crystal, space group, case, functional, remark, result
monoclinic TcSn16Zr6CeO48, C2/m, -, DFT (r2SCAN), the magnetic order is undecided, maximum local magnetic moment 1.84 μ_B; Js 0.04 T; E(lowest non-FM order) − E(FM) 0.0 meV per magnetic atom
hexagonal Mo35KSb14P28, P-6, -, r²SCAN+rVV10, -, bulk modulus B 51 GPa
orthorhombic LaTl2Cl5(210) slab, Pnma, -, r²SCAN+rVV10, -, γ_surf 0.34 J/m²
orthorhombic GdNaCs2H4F2, Imm2, -, hybrid DFT (HSE06), -, calculated E_gap 4.17 eV
rhombohedral CuAsF6, R-3, nonmagnetic calculation, DFT (r2SCAN), -, mass density 4.05 g cm⁻³; cohesion energy 3.48 eV per atom; Fermi-level density of states 0.266 per eV per atom
monoclinic U2Tl7KO10, Pm, -, DFT (r2SCAN), -, shear elastic modulus 19 GPa; Young's modulus (Y) 49 GPa
tetragonal SnInCuSe4, I-4, -, r²SCAN+rVV10, -, ΔHf -0.48 eV per atom
orthorhombic Sn8PtSrBa6O24, Amm2, -, r²SCANh, -, mass density 7.25 g cm⁻³; E_compound − E_competing phases 52 meV per atom